Computed values

Q: What does PBEsol give for PbSn2SSe2 [P-3m1] (remark: doubtful)?
A: The shear modulus (Hill average) is 32.33 GPa, the Young's modulus (Hill average) is 81.64 GPa, the elastic constant C11 is 98.44 GPa, the elastic constant C12 is 28.90 GPa, the elastic constant C13 is 44.82 GPa and the elastic constant C33 is 81.85 GPa.

Q: What does PET-OMAD-S+D3(BJ) (machine-learned potential) give for GaIn₅Se₆ [#8]?
A: The energy of formation is -0.43 eV per atom.

Q: What does PET-OMAD-S (machine-learned potential) give for Pb2SSe [P4mm]?
A: The volume is 27.1 Å³ per atom.

Q: What does PBE0@PBE give for a sheet of Ga₂SeS [#160] (3 layers) (remark: doubtful)?
A: The electron affinity is 3.08 eV.